crystal & symmetry & case & theory & remark & result \\
\hline
SrLaCuIn & #216 & - & r2SCAN-L & - & E$_f$ -0.26 eV/atom \\
ordered Sc$_{0.75}$In$_{0.25}$N & #139 & under 3 GPa & DFT-r2SCAN & - & mean atomic volume 11.6 Å3/atom \\
Zr$_4$AuZn$_3$ & #123 & - & DFT-r2SCAN & - & mean atomic volume 18.7 Å3/atom \\
CaCuRuGe2 & I-4m2 & - & DFT-HSE06 & without LO-TO splitting & maximum zone-center phonon frequency (no LO-TO splitting) 251 cm⁻¹ \\
ordered Si$_{0.5}$Sn$_{0.5}$ & #186 & - & DFT-r2SCAN & without LO-TO splitting & maximum zone-center phonon frequency (no LO-TO splitting) 353 cm⁻¹ \\
MgAcSiBr & #166 & in the unit cell of MgAcGeBr & SevenNet-0+D3(BJ) (machine-learned potential) & - & frequency of the lowest Γ-point optical mode (negative values denote imaginary frequencies) 36.67 cm⁻¹ \\
K2ZnCl4 & I4/mmm & - & DFT-HSE06 & - & frequency of the lowest Γ-point optical mode (negative values denote imaginary frequencies) 53.28 cm⁻¹ \\
YPtP & P-6m2 & - & PET-OMAD-S (machine-learned potential) & - & frequency of the lowest Γ-point optical mode (negative values denote imaginary frequencies) 95.53 cm⁻¹ \\
Pb2Cl5F & I4mm & - & DFT-r2SCAN & - & conduction-band effective mass 0.39 mₑ \\
Sc$_2$O & #186 & - & MACE-MPA-0 (machine-learned potential) & - & mean atomic volume 15.7 Å3/atom \\
Y2Sc2InN5 & Immm & - & DFT-HSE06 & - & theoretical electronic band gap 1.64 eV \\
BaTe3 & P-421m & - & DFT-PBEsol & - & theoretical direct gap E$_g$,dir 0.711 eV \\
NbRuZn$_2$ & #123 & - & DFT-PBEsol & - & mean density of states in a window of roughly ±0.2 eV centred on E$_F$ 0.677 states/eV per atom; avg. Fermi velocity v$_F$ 4.938 10⁵ m/s; elastic stiffness constant C$_{11}$ 224.0 GPa; elastic stiffness constant C$_{12}$ 229.9 GPa; elastic stiffness constant C$_{13}$ 126.7 GPa; elastic stiffness constant C$_{33}$ 238.1 GPa \\
RuPd & #164 & - & DFT-r2SCAN & - & ab-plane ρ × λ 5.373 10⁻¹⁶ Ω m²; c-axis resistivity–mean free path product 8.876 10⁻¹⁶ Ω m² \\
beryllium telluride & #216 & - & GFN1-xTB (tight binding) & - & mean atomic volume 21.4 Å3/atom \\
LiIn2BiS2 & I-4m2 & - & DFT-r2SCAN & - & theoretical electronic band gap 0.00 eV \\